Compound & System & Theory & Remark & Result \\
\hline
a-InGaZnO$_{4}$ & O atom (bonded to 3 In and 1 Zn; 2.54 Å from the defect) at an O vacancy holding two H (charge 0; as one H on metal and a hydroxyl; the missing O was bonded to 3 In; nearest metals In at 2.0 Å, In at 2.1 Å, In at 2.3 Å, Zn at 3.0 Å and Zn at 3.2 Å) & r2SCAN & not checked against measurements; a learned potential made the glass; it may ionize in a larger cell; includes a lasting rearrangement of the glass; with the core hole its sign may differ & initial-state O 1s binding-energy shift (relative to its element's mean in the defect-free film) 0.13 eV; initial-state O 1s binding-energy shift (relative to the same atom without the defect) 0.02 eV \\
alpha-quartz SiO$_{2}$ & substitutional zinc on the silicon site, net spin 1 μB at charge -1 and 0 μB at charge -2 & HISS & - & mass-weighted displacement ΔQ between the charge states (-1/-2) 3.31 amu^½ Å; largest displacement of an atom between the charge states (-1/-2) 0.30 Å \\